DFT results

LaAsO$_{3}$ (R3m, #160)
functional: r2SCAN
electrons per atom (filled shells, As 4p): 1.7
band centre from the valence band top (filled shells, As 4p): -3.01 eV
electrons per atom (filled shells, O 2p): 4.8
band centre from the valence band top (filled shells, O 2p): -2.04 eV

Rb$_{2}$GdYSe$_{4}$ (P$\bar{3}$m1, #164)
functional: r2SCAN+rVV10
electrons per atom (filled shells, Rb 4p): 6.0
band centre from the valence band top (filled shells, Rb 4p): -10.44 eV
electrons per atom (filled shells, Gd 5d): 1.8
electrons per atom (filled shells, Gd 4f): 7.1
band centre from the valence band top (filled shells, Gd 4f): -4.24 eV
electrons per atom (filled shells, Y 4d): 1.7